Compound & Case & Functional & Remark & Result \\
\hline
gaseous HfF3 & name: hafnium trifluoride & ωB97M-V//ωB97X-D3(BJ) & - & Hf 6s character of the added electron's orbital in the geometry-optimised anion 59 %; Hf 5d character of the added electron's orbital in the geometry-optimised anion 35 %; excess-electron MO fraction outside the free atoms' occupied AO shells (optimized anion) 5 %; √⟨r²⟩ of the excess-electron orbital at the anion's equilibrium structure 2.1 Å \\
gaseous Hf(OtBu)3 & name: tris(tert-butoxo)hafnium & ωB97M-V//ωB97X-D3(BJ) & - & Hf 6s character of the added electron's orbital in the geometry-optimised anion 46 %; Hf 5d character of the added electron's orbital in the geometry-optimised anion 44 %; excess-electron MO fraction outside the free atoms' occupied AO shells (optimized anion) 5 %; √⟨r²⟩ of the excess-electron orbital at the anion's equilibrium structure 2.4 Å \\
gaseous Hf(NHMe)(OMe)3 & name: trimethoxo(methylamido)hafnium & ωB97M-V//ωB97X-D3(BJ) & the ion is at best metastable & Hf 6s character of the added electron's orbital in the geometry-optimised anion 30 %; Hf 5d character of the added electron's orbital in the geometry-optimised anion 29 %; excess-electron MO fraction outside the free atoms' occupied AO shells (optimized anion) 28 %; √⟨r²⟩ of the excess-electron orbital at the anion's equilibrium structure 2.7 Å \\
gaseous Hf(OiPr)3 & name: triisopropoxohafnium & ωB97M-V//ωB97X-D3(BJ) & - & Hf 6s character of the added electron's orbital in the geometry-optimised anion 46 %; Hf 5d character of the added electron's orbital in the geometry-optimised anion 43 %; excess-electron MO fraction outside the free atoms' occupied AO shells (optimized anion) 6 %; √⟨r²⟩ of the excess-electron orbital at the anion's equilibrium structure 2.4 Å \\
gaseous Hf(NMe2)2(OH) & name: bis(dimethylamido)(hydroxo)hafnium & ωB97M-V//ωB97X-D3(BJ) & - & Hf 6s character of the added electron's orbital in the geometry-optimised anion 41 %; Hf 5d character of the added electron's orbital in the geometry-optimised anion 40 %; H 1s character of the added electron's orbital in the geometry-optimised anion 4 %; excess-electron MO fraction outside the free atoms' occupied AO shells (optimized anion) 11 %; √⟨r²⟩ of the excess-electron orbital at the anion's equilibrium structure 2.4 Å \\